DFT results

At the DFT-PBEsol level, AlBN$_2$ in P$\bar{4}$m2 (-3.6% biaxial strain in the (001) plane) shows an energy relative to the unstrained cell of 35.61 meV/atom and a mean in-plane stress, positive in tension of -20.62 GPa.

According to GFN1-xTB (tight binding), Co$_2$NiSi$_6$ in P$\bar{3}$m1 (-0.5% biaxial strain in the (0001) plane) has an energy relative to the unstrained cell of 0.396 meV/atom and a mean in-plane stress, positive in tension of -1.137 GPa.

At the DFT (LDA) level, In2GaAs3 in P63mc (+1% biaxial strain in the (0001) plane) shows an energy relative to the unstrained cell of 2.111 meV/atom and a mean in-plane stress, positive in tension of 1.285 GPa.

According to CHGNet 0.3.0 (machine-learned potential), monoclinic NaOH (+0.75% biaxial strain in the (010) plane) (remark: doubtful) has an energy relative to the unstrained cell of 0.172 meV/atom and a mean in-plane stress, positive in tension of 0.300 GPa.